Computed values

Crystal; Space group; Case; Method; Remark; E_form [eV per atom]
ordered MgAuAs₀.₅Sb₀.₅; P3m1; -; DFT (PBEsol); -; -0.34
EuInSbBi; P6/mmm; -; PBE+U; -; -0.39
Li₅NI₂; Immm; -; PET-OMAD-S+D3(BJ) (machine-learned potential); -; -1.02
Hf₃VSe₈; R-3m; -; DFT-LDA; doubtful: it includes the strain energy of another functional's geometry; -1.10
Cu₂Co₂TeO₆; C2/m; -; DFT (PBEsol); -; -0.64
Ag₁₂Sn₃Au; Fmm2; -; DFT (PBEsol); -; -0.05
BaNiGe₂; Cmcm; -; DFT (r2SCAN); -; -0.47
Hf₃Zr₃PtSb₂; P-62m; -; PET-OMat-S (machine-learned potential); -; -0.68
Ti₅Ir₆Al; Immm; -; r2SCAN+rVV10; -; -0.99
Hf5Ti3W6; Pm; -; PET-OMat-S (machine-learned potential); -; 0.10
NbMo₂SiC₄; P3m1; P3m1 chemical order, 30% hetero-pairs; hybrid DFT (HSE06); doubtful: it includes the strain energy of another functional's geometry; 0.31
Zr₆FeCd₅; Immm; -; DFT-LDA; doubtful: it includes the strain energy of another functional's geometry; -0.14
RhSn₂; Pnma; -; BEEF-vdW; doubtful: it includes the strain energy of another functional's geometry; -0.25
Ag₂Co₂TiSe₆; P-31m; -; DFT (PBEsol); -; -0.38
Mg₃In₂Sn₃; Immm; -; rSCAN; doubtful: it includes the strain energy of another functional's geometry; -0.05
Cu₃Ag₂In; C2; -; SevenNet-0 (machine-learned potential); doubtful: it relaxed to a cell whose proportions differ from the given one's by over 8%; 0.06